First-principles data

crystal, space group, case, method, remark, result
Fr₂KGaCl₆, "Fm3̄m, No. 225", -, r²SCAN, doubtful, directional harmonic mean hole mass ⟨1/m_h*⟩⁻¹ 2.489 m_e
K₂CdSiS₄, "I4̄2m, No. 121", -, MN15-L, -, directional harmonic mean hole mass ⟨1/m_h*⟩⁻¹ 1.532 m_e
Cs₂CdS₂, "Ibam, No. 72", -, r²SCAN, doubtful, directional harmonic mean hole mass ⟨1/m_h*⟩⁻¹ 2.001 m_e
C₄H₁₂Br₆O₄Ta₂, "P1̄, No. 2", under 1.5 GPa, HSE06+D3(BJ), doubtful, directional harmonic mean hole mass ⟨1/m_h*⟩⁻¹ 3.490 m_e
TlAsP₂Te₆, "P2₁, No. 4", -, TASK, -, directional harmonic mean hole mass ⟨1/m_h*⟩⁻¹ 0.701 m_e
OsTlBr6, R-3m, "+1.5% uniaxial strain along [11-20], other dimensions held", GGA-PBEsol, doubtful, directional harmonic mean hole mass ⟨1/m_h*⟩⁻¹ 1.226 m_e
PbAs₂O₆, "P3̄1m, No. 162", -, rMS-RPBEl, -, directional harmonic mean hole mass ⟨1/m_h*⟩⁻¹ 0.596 m_e
ordered SnSe₀.₅Te₀.₅, -, 2D sheet, LDA, -, directional harmonic mean hole mass ⟨1/m_h*⟩⁻¹ 0.195 m_e
fluorine, "I4/m, No. 87", under 8 GPa, r2SCAN+D3(BJ), -, directional harmonic mean hole mass ⟨1/m_h*⟩⁻¹ 3.557 m_e
AgCuCdSiSe₄, "I4̄, No. 82", -, GGA-PBEsol, doubtful: the gap is so narrow that the bands may be inverted, directional harmonic mean hole mass ⟨1/m_h*⟩⁻¹ 0.132 m_e
SiGe₃N₄O₂, "P1, No. 1", (001)-plane biaxial strain: +1.5%, r2SCAN+rVV10, -, directional harmonic mean hole mass ⟨1/m_h*⟩⁻¹ 5.366 m_e
CuCd₂AlTe₄, "I4̄2m, No. 121", -, GAM, -, directional harmonic mean hole mass ⟨1/m_h*⟩⁻¹ 0.207 m_e; shear modulus (VRH average) 15.99 GPa; Young's modulus (Voigt–Reuss–Hill average) 41.23 GPa; elastic stiffness coefficient c11 46.38 GPa; elastic stiffness coefficient c12 24.42 GPa
krypton, "Fm3̄m, No. 225", under 6 GPa, r²SCAN, doubtful, directional harmonic mean hole mass ⟨1/m_h*⟩⁻¹ 1.074 m_e
Ba₃Bi₂, "R3̄c, No. 167", -, GGA-PBEsol, doubtful, directional harmonic mean hole mass ⟨1/m_h*⟩⁻¹ 0.892 m_e
magnesium tetraboride, "Pnma, No. 62", -, GGA-PBEsol, -, directional harmonic mean hole mass ⟨1/m_h*⟩⁻¹ 0.268 m_e
C₃H₈ClNO₄, "P2₁/c, No. 14", under 2 GPa, rVV10, doubtful, directional harmonic mean hole mass ⟨1/m_h*⟩⁻¹ 4.334 m_e